Computed values

DFT-PBEsol gives zinc telluride (ZnTe) (F4̄3m, no. 216) (under uniaxial tension along [111], all other stress components relaxed) (remark: not checked against measurements) an engineering strain corresponding to the ideal tensile strength of 15 %.
RPBE predicts that beryllium oxide (BeO) (P6₃mc, no. 186) (wurtzite, uniaxial tension along [0001], all other stress components relaxed) (remark: not checked against measurements) has an engineering strain corresponding to the ideal tensile strength of 9.4 %.
DFT-PBEsol gives magnesium aluminate (MgAl₂O₄) (Fd3̄m, no. 227) (spinel structure, uniaxial tension along [100], other stresses relaxed) (remark: not checked against measurements; in r2SCAN an instability sets in before the peak) an engineering strain corresponding to the ideal tensile strength of 22.5 %.
optB88-vdW predicts that tungsten disulfide (WS₂) (P6₃/mmc, no. 194) (polytype 2H, tensile axis [0001], other σij = 0) (remark: not checked against measurements) has an engineering strain corresponding to the ideal tensile strength of 11 %.
DFT-PBEsol predicts that vanadium aluminum carbide (V₂AlC) (P6₃/mmc, no. 194) (MAX phase, [0001] uniaxial tension, transverse stresses relaxed) (remark: not checked against measurements) has an engineering strain corresponding to the ideal tensile strength of 20 %.
DFT-PBEsol gives strontium fluoride (SrF₂) (Fm3̄m, no. 225) (fluorite structure, uniaxial tension along [111], all other stress components relaxed) (remark: not checked against measurements) an engineering strain corresponding to the ideal tensile strength of 15 %.
RPBE predicts that hafnium carbide (HfC) (Fm3̄m, no. 225) (under uniaxial tension along [111], all other stress components relaxed) (remark: not checked against measurements; in r2SCAN an instability sets in before the peak) has an engineering strain corresponding to the ideal tensile strength of 35 %.
RPBE gives magnesium fluoride (MgF₂) (P4₂/mnm, no. 136) (rutile-type, [001] uniaxial tension, all other stress components relaxed) (remark: not checked against measurements; in r2SCAN an instability sets in before the peak) an engineering strain corresponding to the ideal tensile strength of 30 %.
RPBE predicts that quicklime (CaO) (Fm3̄m, no. 225) (under uniaxial tension along [110], all other stress components relaxed) (remark: not checked against measurements; in r2SCAN an instability sets in before the peak) has an engineering strain corresponding to the ideal tensile strength of 27.5 %.